Calculated properties

Mg2PbH6 (space group P-31m) by DFT-r2SCAN → formation energy from the elements 0.00 eV atom⁻¹
NiAl3 (nickel trialuminide) (space group Pmmm), -2.4% (010) biaxial strain by DFT-r2SCAN → volume 13.4 Å^3/atom
Al10Cu2Rh3Pt (space group Amm2), at the lattice parameters of Ag3PtCu2Al10 by DFT-r2SCAN → DOS near EF (about ±0.4 eV) 0.367 states/eV per atom
Ag2Pd3 (space group P4/mmm), under biaxial strain of +2% in the (001) plane, other dimensions fixed by DFT-PBEsol → computed energy gap 0.00 eV
Ge3SSe2Te3 (space group P3m1) by DFT-HSE06 → computed energy gap 0.00 eV
wolframite-type gallium orthotantalate, +1% (010) biaxial strain by DFT-PBEsol (remark: doubtful) → harmonic mean of the directional hole effective masses 3.367 m_0
Ag4SnSiS6 (space group Cm), +4.5% shear strain between [100] and [010] by DFT-r2SCAN → computed energy gap 0.32 eV
Ru5W2 (space group R-3m), +2.4% (0001) biaxial strain by PET-OMat-S (machine-learned potential) → E_strained − E_unstrained 26.81 meV/atom, mean in-plane normal stress in the tension-positive convention 11.70 GPa
ordered MoS0.5SeTe0.5 (space group P3m1), +3% (0001) biaxial strain by rev-vdW-DF2 → volume 21.9 Å^3/atom
GaCoU (space group P-62m) by DFT-PBEsol → bulk modulus K 152 GPa
L21 AlCo2Ti, +3% strain applied along the [001] axis by EAM (force field) → E_strained − E_unstrained -1.134 meV/atom, uniaxial stress (tension positive) -0.971 GPa
Ni2Pt3Pd2 (space group I4mm) by DFT (LDA) → DOS near EF (about ±0.2 eV) 1.803 states/eV per atom, spin polarization near EF -23.85 %, maximum local spin moment 0.675 Bohr magnetons
ReMoTaSe6 (space group Cm) by SevenNet-0+D3(BJ) (machine-learned potential) → formation energy from the elements -0.61 eV atom⁻¹
PtNiTa5Ti (space group Pmm2) by DFT-PBEsol → DOS near EF (about ±0.2 eV) 0.660 states/eV per atom
CsCN5O2 (space group Cc) by SevenNet-0 (machine-learned potential) (remark: without LO-TO splitting) → highest phonon wavenumber at q = 0 (without LO–TO splitting) 1408 cm^-1
Al5InP6 (space group C222) by r2SCAN+D3(BJ) → formation energy from the elements -0.66 eV atom⁻¹
CuMn2Hf (space group P4/mmm) by WC → magnetic moment per atom 1.15 μB/atom
Mg2Hg6S5Se3 (space group P3m1) by vdW-DF2 → formation energy from the elements -0.41 eV atom⁻¹
SnSc2MgN4 (space group Pmm2) by DFT-r2SCAN → harmonic mean of the directional hole effective masses 0.351 m_0
CaRbClBr2 (space group Cmcm) by DFT-PBEsol → density ρ 3.403 g/cm3, mean NN distance 2.897 angstrom, cell parameter a 4.253 angstrom, cell length b 14.36 angstrom, lattice constant c 10.25 angstrom, mean bond length between the Rb site and its 8 nearest neighbours 3.430 angstrom
ordered RbAu3Sn0.5Si0.5 (space group R3m) by DFT-PBEsol → formation energy from the elements -0.21 eV atom⁻¹
RuCr3Mn2Ta2 (space group Pmmm), at the lattice parameters of Mn2V2Cr3Ru by DFT-PBEsol → DOS near EF (about ±0.2 eV) 0.825 states/eV per atom, spin polarization near EF 31.59 %, maximum local spin moment 2.218 Bohr magnetons
LaLuAl2O6 (space group P-3m1), at 15 GPa by DFT-PBEsol → computed energy gap 3.55 eV
Nb3HfO8 (space group Pmmm), on the lattice of Nb3VO8 by DFT-r2SCAN → mean NN distance 1.998 angstrom, mean bond length between the Hf site and its 6 nearest neighbours 2.033 angstrom